HSE06 hybrid DFT run on cubic MgTaRuCu (F4̄3m) finished: volume = 15 Å³ per atom
MACE-MPA-0 (machine-learned potential) run on rhombohedral Mo₃Ir₂Cu₃ (R32) finished: Hill-averaged shear modulus GH = 71.47 GPa, VRH Young's modulus = 194.9 GPa, elastic stiffness coefficient c11 = 335.6 GPa, elastic stiffness coefficient c12 = 193.5 GPa, elastic stiffness coefficient c13 = 195.5 GPa, elastic stiffness coefficient c33 = 302.9 GPa
MACE-MPA-0 (machine-learned potential) run on tetragonal TaRuCoGa (P4̄2m) finished: heat of formation = -0.4 eV per atom
r2SCAN meta-GGA run on monoclinic LaAuS₂ (Pc) finished: lattice parameter a = 4.491 Å, unit-cell parameter c = 7.085 Å, ρ_calc = 5.846 g/cm3, mean distance to the closest neighbouring atom = 2.572 Å, β angle of the conventional unit cell = 128.8 deg